compound	space group	system	functional	remark	result
TaSi2	P6222	N migration by the interstitial mechanism, in the fastest direction, within the (001) plane	r2SCAN+rVV10 + harmonic transition-state theory on rescaled r2SCAN geometries and vibrations	not checked against measurements; a lower path may have been missed	log10 of the diffusivity in m²/s (100 °C) -19.4; log10 of the diffusivity in m²/s (400 °C) -13.6; log10 of the diffusivity in m²/s (800 °C) -10.9; activation energy of diffusion (Arrhenius slope at 400 °C) 0.97 eV; log10 of the diffusion prefactor D0 in m²/s (400 °C) -6.3
F segregated to the Σ11 (113)[1-10] symmetric tilt GB in face-centred cubic Al	-	substituting for Al, 2.52 solute atoms per nm²	LAK + Landauer transport	the same calculation in r2SCAN missed its lab check on pure metals' clean boundaries; may not be converged	specific resistance added to the clean boundary's 0.139 fΩ m²; specific resistance 0.499 fΩ m²; mean electron reflection probability 41.4 %; Landauer conductance per area 0.8281 ×10¹⁵ S/m²
amorphous In-Ga-Zn oxide (In:Ga:Zn = 2:3:1)	-	Ga atom (with a share of the trapped electrons; neighbours O at 1.89, 1.91 and 2.01 Å; nearest metal Ga at 2.60 Å; 1.58 Å from the defect) at an O vacancy with one H 2.1 Å away (charge -1; as H on metal; the missing O was bonded to 1 In and 2 Ga; the metals nearest to the vacant site are Ga at 1.6 Å, Ga at 1.6 Å, In at 2.3 Å, Ga at 3.5 Å and Ga at 3.8 Å)	HSE06 ΔSCF on r2SCAN geometries	not checked against measurements; a learned potential made the glass; metals trap two of the electrons, and in HSE06 such forms are almost never as stable as charge +1; without the cell's charged background, about 0.2 eV higher per unit of positive charge	core-level Ga 2p binding-energy shift (relative to its element's mean in the defect-free film) 0.00 eV
HfZrO4	Pc	Mg on Hf's site next to Sr on Hf's site, polar orthorhombic phase, Hf and Zr in alternate (001) planes, charge -1, spin 1/2, about C1 symmetry, nucleus: O with 2 Zr at 2.11 to 2.22 Å, 1 Hf at 2.18 Å, 1 Mg at 2.24 Å and 1 O at 2.40 Å, 3.14 Å from the atom with the most spin	HSE06	this charge is never the stable one; the sign means little, as η is near 1	quadrupole coupling eQVzz/h of ¹⁷O -1.09 MHz; field-gradient asymmetry η 0.91
C-type La2O3	-	La-site Nb, on the 24d site with 6 O neighbours at a mean 2.45 Å	DD-RSH-CAM	-	distance from the Nb atom to its nearest neighbour, O (charge +2) 1.93 Å; displacement of the Nb atom from the lattice site (charge +2) 0.01 Å; distance from the Nb atom to its nearest neighbour, O (charge +1) 1.97 Å; displacement of the Nb atom from the lattice site (charge +1) 0.01 Å; distance from the Nb atom to its nearest neighbour, O (charge 0) 1.91 Å; displacement of the Nb atom from the lattice site (charge 0) 0.80 Å
a shorted capacitor of tetragonal (P4mm) BaTiO3 (001) on SrO-ended SrRuO3(001) and under Au(001)	-	17 cation planes thick, ending in TiO2, cubic perovskite SrRuO3 and fcc Au strained to fit the film, abrupt single-domain model, polarized away from the top interface, reached by spontaneous reversal from the opposite polarity	RPBE on r2SCAN+rVV10 geometries	the same calculation in HSE06 missed its lab check; sensitive to the k-mesh; a band edge is near the Fermi level in r2SCAN+rVV10, so carriers may spill into the film	electron barrier (interface that the polarization points away from) 0.11 eV; electron barrier (interface that the polarization points toward) 0.04 eV; hole barrier (interface that the polarization points away from) 1.80 eV; hole barrier (interface that the polarization points toward) 1.87 eV
zinc blende GaAs	-	complex of Ga-site Be and an As-site vacancy, charge -1, spin 1/2, about Cs symmetry, nucleus: Ga with 3 As at 2.49 Å, with the most spin	r2SCAN on HSE06 geometries	this charge is never the stable one; the isotropic part lacks core polarization; in a test radical the isotropic part was over 25% off the all-electron value	isotropic ⁶⁹Ga hyperfine coupling a 2089 MHz; axial ⁶⁹Ga hyperfine coupling b (A∥ = a + 2b) 70.6 MHz
the transition state of the gas-phase ligand exchange RuCl4 + Al(C2H5)3 → Ru(C2H5)Cl3 + Al(C2H5)2Cl	-	singlet path	ωB97X-V	-	Ru-Cl distance (breaking bond) 2.20 Å; Ru-Cl Mayer bond order (breaking bond) 0.97; Al-C distance (breaking bond) 1.98 Å; Al-C Mayer bond order (breaking bond) 1.00; Ru-C distance (forming bond) 3.42 Å; Ru-C Mayer bond order (forming bond) 0.04
gaseous SnF2(NH2)	-	name: amidodifluorotin	binary-encounter-Bethe (BEB) theory on Hartree-Fock orbitals with an ωB97M-V threshold	this method missed its lab check	peak total electron-impact ionization cross section 7.32 Å²
(In, La)-codoped w-AlN with In on 16.7% and La on 16.7% of cation sites	-	stress-free, one quasi-random Al32In8La8N48 cell, uniform polarization reversal through the layered hexagonal structure	r2SCAN+rVV10	this method missed its lab check; real films switch at far lower fields	intrinsic coercive field from the path's steepest slope (forward) 33.2 MV/cm; intrinsic coercive field from the path's steepest slope (backward) 37.7 MV/cm
reaction AlH3(N(CH3)3)* → AlH2(N(CH3)3)* + H* on Mo(110) precovered with 3.6 N(CH3)2 per nm²	-	1.12 nm² cell	harmonic transition-state theory on optB88-vdW//rev-vdW-DF2	the same calculation in rev-vdW-DF2 missed its lab check on clean surfaces' barriers; the layer rearranges into a higher form than its reference, and a lower one may exist; may be too fast, as any rise to the separated fragments isn't counted	log10 of the reaction probability per collision from the gas (300 °C, if the layer doesn't block it) 0.0
AlH2(EtCp) adsorbed on Al/Ru-terminated RuAl(110)	-	-	rev-vdW-DF2	an adsorbate's ring lies on the surface, and has nearly left its metal	zero-point energy change on adsorption -0.07 eV; net Bader charge on the adsorbate -0.08 e; work function change on adsorption (one adsorbate per 1.01 nm²) -0.99 eV; highest harmonic wavenumber of the adsorbate 3072 cm-1
4H-SiC	P63mc	Sc on Si's site next to interstitial C, on the quasi-cubic site of Si, net spin 0 μB at charge -1 and 1 μB at charge -2	HSE06	such barriers missed their lab check, and real ones can be far lower	classical capture barrier from the configuration-coordinate curves (electron capture at charge -1) 0.00 eV; Marcus capture barrier (electron capture at charge -1) 0.00 eV
Ge(111), with one H on each top Ge atom	-	etch step (*Ge)3GeH + I(g) → (*Ge)3Ge• + HI(g) (I• taking H), 1.25 nm² cell	HSE06-D3(BJ)//r2SCAN+rVV10 with a CCSD(T) cluster correction	not checked against measurements; without the halogen atom's spin-orbit coupling	reaction energy (from the separated reactants to the separated products) -0.13 eV
Si2Cl6 adsorbate on bixbyite Y2O3(111) bearing 3.1 bridging F per nm² from fluorination	-	coverage 0.52 per nm², intact	rev-vdW-DF2//r2SCAN+rVV10	not checked against measurements; at best metastable, as a reacted form is lower in r2SCAN+rVV10	adsorption energy (negative if bound) -1.97 eV
β-Si3N4	P63/m	Al on Si's site next to Al on Si's site, charge -1, spin 1/2, about Cs symmetry, nucleus: Si with 4 N at 1.74 Å, 3.33 Å from the atom with the most spin, mean of 2 alike	HSE06	the isotropic part lacks core polarization	isotropic ²⁹Si hyperfine coupling a 3.06 MHz; axial ²⁹Si hyperfine coupling b (A∥ = a + 2b) -0.56 MHz